DFT results

When SbNbS4 in No. 187 is calculated with DFT-LDA, the average DOS within approximately ±0.2 eV of the Fermi level is 0.721 states/eV per atom, the Voigt–Reuss–Hill shear modulus is 16.56 GPa, the polycrystalline Young's modulus (Hill) is 45.57 GPa, the stiffness matrix element C11 is 154.9 GPa, the stiffness matrix element C12 is 51.48 GPa and the stiffness matrix element C13 is 29.14 GPa.